[r²SCAN] Nb3W2Mo2 [Fmm2], +2.25% biaxial strain in the (001) plane: DOS near E_F (about ±0.2 eV) = 0.627 states/eV per atom, E_strain = 14.95 meV/atom, mean in-plane normal stress in the tension-positive convention = 6.581 GPa
[revPBE] LiNbCl3 [P63/mmc] (remark: doubtful): DOS near E_F (about ±0.2 eV) = 0.475 states/eV per atom
[GGA-PBEsol] rhombohedral ordered CuS0.5Se0.5 [R3m, rhombohedral]: DOS near E_F (about ±0.2 eV) = 0.793 states/eV per atom, mean Fermi speed = 4.818 10⁵ m/s
[RPBE] rhombohedral ordered In0.5Ga0.5As [R-3m, rhombohedral]: DOS near E_F (about ±0.2 eV) = 0.539 states/eV per atom
[PW91+SOC] purple plague (Al2Au) [Fm-3m, cubic], in the AuGa2 lattice: DOS near E_F (about ±0.2 eV) = 0.314 states/eV per atom, mean Fermi speed = 10.11 10⁵ m/s
[GGA-PBEsol] γ-TiH [P4_2/mmc, tetragonal], biaxial ε_∥ = -2.4%, (001) plane (remark: doubtful: the k-mesh, or the interpolation on it, may be too coarse): DOS near E_F (about ±0.2 eV) = 0.591 states/eV per atom
[GGA-PBEsol] Ru2Cu3Al5 [P4/mmm] (remark: doubtful: the k-mesh, or the interpolation on it, may be too coarse): DOS near E_F (about ±0.2 eV) = 0.251 states/eV per atom
[GGA-PBE] rhombohedral GaInNSb [R3m, rhombohedral] (remark: doubtful): DOS near E_F (about ±0.2 eV) = 0.181 states/eV per atom
[GGA-PBEsol] B1 ZrN, ε_[001] = +1.5%, uniaxial: DOS near E_F (about ±0.2 eV) = 0.333 states/eV per atom, mean Fermi speed = 10.11 10⁵ m/s, E_strain = 4.152 meV/atom, uniaxial normal stress (compression negative) = 7.487 GPa
[r²SCAN+SOC] rhombohedral BiSnSbS4 [R3m, rhombohedral]: DOS near E_F (about ±0.2 eV) = 0.470 states/eV per atom
[revTPSS] T′-La2CuO4 [I4/mmm] (remark: doubtful): DOS near E_F (about ±0.2 eV) = 0.107 states/eV per atom
[LDA] monoclinic CuSrOS [Pm, monoclinic]: DOS near E_F (about ±0.2 eV) = 0.365 states/eV per atom
[GGA-PBEsol] orthorhombic Co2LiNaO4 [Pmm2, orthorhombic], ε_[001] = -1.6%, uniaxial (remark: doubtful): DOS near E_F (about ±0.2 eV) = 0.405 states/eV per atom
[r²SCAN] hexagonal Pb2Fe3Mn3 [P-6m2, hexagonal], in the Mn3Fe3Sn2 lattice: DOS near E_F (about ±0.2 eV) = 0.685 states/eV per atom, spin polarization near E_F = -29.53 %, maximum atom-resolved spin moment = 2.651 μB
[r²SCAN] tetragonal TiNbSr2O6 [P4/mmm, tetragonal], biaxial ε_∥ = +4.5%, (001) plane: DOS near E_F (about ±0.2 eV) = 0.243 states/eV per atom, E_strain = 57.34 meV/atom, mean in-plane normal stress in the tension-positive convention = 14.60 GPa
[LAK] W2MoHfSi5 [Cm]: DOS near E_F (about ±0.2 eV) = 0.036 states/eV per atom